{"formula": "Si2CGe", "sg": "Pmn21", "case": "(100) surface, 5.2 Å film", "xc": "WC", "work function Φ [eV]": 4.77}